crystal  space group  case  method  result
2H-tungsten(IV) selenide  -  -1.2% [0001] uniaxial strain  PBE+D3(BJ)  strain-induced change in total energy 0.706 meV/atom; uniaxial normal stress (compression negative) -0.894 GPa
GaW$_{4}$S$_{8}$  #216  +0.75% biaxial strain parallel to (001)  PET-OMAD-S (machine-learned potential)  strain-induced change in total energy 1.031 meV/atom; half-trace of the in-plane stress tensor (compression negative) 1.246 GPa
TiRb$_{3}$F$_{7}$  #127  (001) plane strained biaxially by +1%, remaining dimensions unchanged  PBE  strain-induced change in total energy -0.016 meV/atom; half-trace of the in-plane stress tensor (compression negative) 0.426 GPa
CdHg2Zn3O6  Cm  +1.5% biaxial strain in the (100) plane  LDA  strain-induced change in total energy 2.096 meV/atom; half-trace of the in-plane stress tensor (compression negative) 1.637 GPa
aluminium nitride (AlN)  #216  +0.75% [111] uniaxial strain  PBE  strain-induced change in total energy 0.749 meV/atom; uniaxial normal stress (compression negative) 3.078 GPa
In$_{3}$Cu$_{4}$ScO$_{8}$  #12  (001) plane strained biaxially by +1.6%, remaining dimensions unchanged  MACE-MPA-0 (machine-learned potential)  strain-induced change in total energy 6.514 meV/atom; half-trace of the in-plane stress tensor (compression negative) 4.483 GPa
ordered Ti$_{3}$In$_{0.5}$Al$_{0.5}$C  #123  sheared by +4.5% between the [001] and [100] axes  PET-OMAD-S (machine-learned potential)  strain-induced change in total energy 6.570 meV/atom; shear stress σ$_{s}$ 3.307 GPa
hexagonal diyttrium dioxide sulfide  -  +1% biaxial strain parallel to (11$\bar{2}$0)  PET-OMat-S (machine-learned potential)  strain-induced change in total energy 2.086 meV/atom; half-trace of the in-plane stress tensor (compression negative) 2.001 GPa